crystal  system  method  remark  leaving-group distance d(Hf–O_lg) at the attacked Hf [angstrom]  Hf–N_mol distance at the attacked Hf [angstrom]  distance between the N of the molecule and the transferred H [angstrom]  distance of the transferred hydrogen atom from the leaving oxygen atom [angstrom]
a-La2Hf2O7  reaction Hf-O + NH3 → Hf-NH2 + H-O of one molecule with one Hf-O bond, at one 1.99 Å bond picked for a low product, with the attacked Hf bonded to 5 O, and the leaving O to 2 Hf and 2 La at angles of 95°, 124° and 127° to the bond, in the product  r²SCAN+rVV10  a learned potential made the glass; other bonds change too; the attacked bond doesn't fully break  2.17  2.20  3.55  1.04
a-Hf2Si2O5N2  reaction Hf-O + NH3 → Hf-NH2 + H-O of one molecule with one Hf-O bond, at one 2.24 Å bond picked for a low transition state, with the attacked Hf bonded to 6 O, and the leaving O to 1 Si and 2 Hf at angles of 98° and 142° to the bond, with the molecule beside it, before it reacts  r²SCAN+rVV10  a learned potential made the glass; other bonds change too  2.80  2.97  1.05  1.67